First-principles data

Q: What does r2SCAN give for B3GaN2Sb2 [Pmm2]?
A: The density of states within about 0.2 eV of the Fermi level is 0.097 states/eV per atom.

Q: What does LDA give for Al2Nb [I4/mmm] (P = 3 GPa)?
A: The density of states within about 0.2 eV of the Fermi level is 0.716 states/eV per atom and the mean Fermi velocity is 4.477 10⁵ m/s.